Computed values

Crystal, Symmetry, Method, Result
Sr4As2HBr, R-3m, optB88-vdW, C13 18.23 GPa; C33 25.55 GPa; C44 20.82 GPa; Poisson's ratio (Voigt–Reuss–Hill average) 0.251; longitudinal wave speed cL in a polycrystal 3.458 km s⁻¹; transverse wave speed cT in a polycrystalline solid 1.993 km s⁻¹
YInN2, I41/amd, r²SCAN, C13 127.2 GPa; C33 315.2 GPa; C44 121.2 GPa; Poisson's ratio (Voigt–Reuss–Hill average) 0.251; longitudinal wave speed cL in a polycrystal 6.624 km s⁻¹; transverse wave speed cT in a polycrystalline solid 3.819 km s⁻¹
ordered Rb0.5K0.5ZnSb, P-3m1, GGA-PBEsol, C13 7.90 GPa; C33 31.59 GPa; C44 12.05 GPa; Poisson's ratio (Voigt–Reuss–Hill average) 0.218; longitudinal wave speed cL in a polycrystal 3.494 km s⁻¹; transverse wave speed cT in a polycrystalline solid 2.099 km s⁻¹
ordered Zn0.5Mg0.5Se0.25Te0.75, R3m, HSE, C13 26.67 GPa; C33 80.00 GPa; C44 15.06 GPa; Poisson's ratio (Voigt–Reuss–Hill average) 0.315; longitudinal wave speed cL in a polycrystal 3.921 km s⁻¹; transverse wave speed cT in a polycrystalline solid 2.036 km s⁻¹
Ti3Si4C7, R3m, BEEF-vdW, C13 85.36 GPa; C33 389.4 GPa; C44 27.91 GPa; Poisson's ratio (Voigt–Reuss–Hill average) 0.325
RbBiIn2Cl6, R3, HSE, C13 8.92 GPa; C33 11.55 GPa; C44 4.25 GPa; Poisson's ratio (Voigt–Reuss–Hill average) 0.421; longitudinal wave speed cL in a polycrystal 2.076 km s⁻¹; transverse wave speed cT in a polycrystalline solid 0.765 km s⁻¹
In2CS, P-4m2, GGA-PBEsol, C13 66.94 GPa; C33 125.0 GPa; C44 42.29 GPa; Poisson's ratio (Voigt–Reuss–Hill average) 0.311; longitudinal wave speed cL in a polycrystal 4.930 km s⁻¹; transverse wave speed cT in a polycrystalline solid 2.581 km s⁻¹
CdBe3STe3, R3m, GGA-PBEsol, C13 38.25 GPa; C33 113.8 GPa; C44 27.79 GPa; Poisson's ratio (Voigt–Reuss–Hill average) 0.281; longitudinal wave speed cL in a polycrystal 4.442 km s⁻¹; transverse wave speed cT in a polycrystalline solid 2.451 km s⁻¹
ordered BeCd0.25Zn0.75Se2, P3m1, GGA-PBEsol, C13 37.84 GPa; C33 153.2 GPa; C44 27.67 GPa; Poisson's ratio (Voigt–Reuss–Hill average) 0.289; longitudinal wave speed cL in a polycrystal 4.719 km s⁻¹; transverse wave speed cT in a polycrystalline solid 2.570 km s⁻¹
TiAgZnGa, P4mm, GGA-PBEsol, C13 103.6 GPa; C33 146.4 GPa; C44 69.57 GPa; direction-averaged ωp 4.370 eV; in-plane Drude plasma frequency 4.404 eV; intraband plasma energy for polarisation parallel to the c axis 4.301 eV
GaMoO4F, P4/nmm, GGA-PBEsol, C13 56.35 GPa; C33 128.1 GPa; C44 35.67 GPa; Poisson's ratio (Voigt–Reuss–Hill average) 0.299; longitudinal wave speed cL in a polycrystal 6.024 km s⁻¹; transverse wave speed cT in a polycrystalline solid 3.227 km s⁻¹
Ba2AgSb, R3m, GGA-PBEsol, C13 12.82 GPa; C33 28.32 GPa; C44 10.52 GPa; Poisson's ratio (Voigt–Reuss–Hill average) 0.302; longitudinal wave speed cL in a polycrystal 2.509 km s⁻¹; transverse wave speed cT in a polycrystalline solid 1.335 km s⁻¹